Simulation summary

According to r2SCAN, a N substitutional on O (site 1 of 8) in ordered Mg$_{0.75}$Zn$_{0.25}$O [R3m, rhombohedral] (x_N = 12.5%) has a calculated largest energy gap near the Fermi level of 2.755 eV and a calculated ε(lowest unoccupied) − ε(highest occupied) of 0.000 eV.
According to HSE06, Pt$_{6}$Na$_{6}$K$_{6}$SbTe$_{11}$ [Cm, monoclinic] has a calculated largest energy gap near the Fermi level of 0.752 eV, a calculated ε(lowest unoccupied) − ε(highest occupied) of 0.752 eV and a maximum spin magnetic moment on a single atom of 0.268 Bohr magnetons.
At the PBEsol level, the SnPt$_{4}$ (110) surface [I4/m, tetragonal] (8.9-Å-thick slab) shows a DOS within ~0.2 eV of E$_{F}$ of 0.865 states/eV per atom.
At the r2SCAN level, the CoIrSrSi$_{2}$ (100) surface [I$\bar{4}$m2, tetragonal] (4.0-Å-thick slab) shows an average nearest-neighbor distance of 2.442 Å, a geometric slab thickness excluding atomic radii of 2.326 Å and a shortest interatomic contact of 2.289 Å.
According to MS-PBEl, the ordered In$_{0.4}$Ga$_{0.6}$P$_{0.8}$As$_{0.2}$ (010) surface [Cm, monoclinic] (4.0-Å-thick slab) has a valence band maximum below the vacuum level of 5.45 eV.
According to rVV10, Hf13Re2Te10 [C2/m] (middle pair) (remark: doubtful) has a binding energy E$_{b}$ of the defect pair (negative for attraction) of 0.366 eV.
At the EAM (force field) level, Ni$_{7}$Fe$_{2}$ [P$\bar{3}$1m, trigonal] shows a minimum optical phonon frequency ω$_{min}$ at the Γ point (imaginary modes negative) of 144.4 cm^-1.
At the HSE06 level, RuSrTeO$_{6}$ [P312, trigonal] shows an atomic volume of 14.1 Å³/atom.
According to TASK, an Au substitutional on Be in Cd$_{3}$BeTe$_{4}$ [P$\bar{4}$3m, cubic] (1 of 4 replaced) has a calculated largest energy gap near the Fermi level of 2.016 eV and a calculated ε(lowest unoccupied) − ε(highest occupied) of 0.000 eV.
According to r2SCAN, a Cu substitutional on Co (site 5 of 6) in NiPdCo$_{6}$ [P3m1, trigonal] (x_Cu = 16.7%) has a DOS within ~0.4 eV of E$_{F}$ of 0.790 states/eV per atom, a spin polarization near E$_{F}$ of -63.94 %, a net spin magnetic moment per cell of 10.23 Bohr magnetons and a maximum spin magnetic moment on a single atom of 2.058 Bohr magnetons.
According to r2SCAN, Rh$_{3}$Ru [Pm$\bar{3}$m, cubic] has a DOS within ~0.4 eV of E$_{F}$ of 1.212 states/eV per atom.
At the LDA level, the Al$_{3}$AgNi (11$\bar{2}$0) surface [R3m, rhombohedral] (5.7-Å-thick slab) shows a work function of 4.43 eV.
According to HSE12, the Ga$_{2}$Zn$_{2}$Ca$_{2}$Sr (11$\bar{2}$0) surface [R$\bar{3}$m, rhombohedral] (6.7-Å-thick slab) has a calculated band gap of 0.00 eV.
According to PBEsol, a neutral vacant Sn site (site 1 of 2) in Sn$_{3}$Pd$_{12}$Mo [P4/mmm, tetragonal] (32-atom cell, chemical potentials of the pure elements) has a formation enthalpy of 3.34 eV.
At the SCAN+rVV10 level, the W$_{4}$Nb (110) surface [C2/m, monoclinic] (12.7-Å-thick slab) shows a DOS within ~0.2 eV of E$_{F}$ of 0.619 states/eV per atom.
At the r²SCAN+SOC level, CaNi4AsP2 [P4/mmm] shows a DOS within ~0.4 eV of E$_{F}$ of 0.617 states/eV per atom.